crystal  space group  case  theory  remark  result
Lu2Ni2In  #65  with lattice parameters ordered a < b  r²SCAN + Boltzmann transport  this method missed its lab check  electron mean free path λ along a at 295 K, from the ρλ product and the phonon-limited resistivity 9.48 nm; λ_b at 295 K, electron mean free path from (ρλ)_b/ρ_ph,b 8.65 nm; electron mean free path in the c direction at 295 K, as the ρλ product over the electron-phonon resistivity 9.22 nm; current-weighted electron mean free path along the a axis at 295 K 10.2 nm; b-axis electron mean free path at 295 K (current-weighted average) 9.09 nm; current-weighted electron mean free path along the c axis at 295 K 9.96 nm
Ni2AuSn4  #166  -  PBEsol + Boltzmann transport  the same calculation in r2SCAN missed its lab check  electron mean free path λ along a at 295 K, from the ρλ product and the phonon-limited resistivity 12.0 nm; electron mean free path in the c direction at 295 K, as the ρλ product over the electron-phonon resistivity 11.3 nm; current-weighted electron mean free path along the a axis at 295 K 13.2 nm; current-weighted electron mean free path along the c axis at 295 K 13.0 nm